Calculated properties

Within harmonic transition-state theory on r2SCAN+rVV10//rev-vdW-DF2, the reaction Rh(EtCp)(cod)* → Rh(cyclo[CCH2CH2CHCHCH2CH2CH])(EtCp)* + H* on Rh(211) precovered with 7.9 NH per nm² (1.78 nm² cell, cod: 1,5-cyclooctadiene) (remark: the same calculation in rev-vdW-DF2 missed its lab check on clean surfaces' barriers; any barrier to entering the layer is left out; the slab's lower magnetic state isn't used; may be too fast, as any rise to the separated fragments isn't counted) is found to have a log₁₀ of the reaction probability per gas-surface collision at 300 °C, without blocking by the layer of 0.0.
the reaction HCl* → Cl* + H* on Al-terminated RuAl(100) precovered with 5.6 Cl per nm² (1.07 nm² cell) was studied in harmonic transition-state theory on optB88-vdW//rev-vdW-DF2 (remark: the same calculation in rev-vdW-DF2 missed its lab check on clean surfaces' barriers; the search may have missed a lower arrangement of the layer; any barrier to entering the layer is left out), where its log₁₀ of the reaction probability per gas-surface collision at 300 °C, without blocking by the layer equals 0.0.